Calculated properties

Crystal  Space group  System  Functional  Remark  γ_surf [J m⁻²]  observed
rutile SnO2  P42/mnm  (001) surface, 6.5 Å film  PET-OMAD-S (machine-learned potential)  -  1.83  -
VNiSi  F-43m  (110) surface, 7.8 Å film  PET-OMat-S (machine-learned potential)  -  2.03  -
epsilon-Hf₃N₂(11-20) slab  -  t_film = 11.3 Å  PBE  -  2.40  -
monoclinic ordered Ta₀.₅Nb₀.₅P(010) slab  No. 7  t_film = 14.1 Å  PBEsol  -  2.64  -
TiO2  Pnma  (010) surface, 3.8 Å film  LDA  doubtful: it includes the strain energy of another functional's geometry  0.48  TiO2 (rutile, P42/mnm): mean surface energy 2.2 J/m² (anhydrous surface)
GeSiO4  Cmmm  (010) surface, 15.3 Å film  PBE  -  0.97  -
cubic Ag1 Al3(111) slab  No. 221  t_film = 18.8 Å  EAM (force field)  -  0.95  -
orthorhombic ordered W₀.₅Mo₁.₅N(100) slab  No. 44  t_film = 8.4 Å  PBE  doubtful: it includes the strain energy of another functional's geometry  1.91  -
lithium-intercalated graphite (LiC₆)  -  (10-10) face, t_film = 14.9 Å  r2SCAN  doubtful: it includes the strain energy of another functional's geometry  4.01  -
monoclinic Mo5 W1(100) slab  No. 10  t_film = 10.9 Å  PBE  doubtful: it includes the strain energy of another functional's geometry  3.04  -
rhombohedral nickel monoaluminide(11-20) slab  No. 166  t_film = 5.5 Å  EAM (force field)  -  1.74  -
wurtzite AlSb  P63mc  (11-20) surface, 8.7 Å film  RPBE  doubtful: it includes the strain energy of another functional's geometry  0.39  -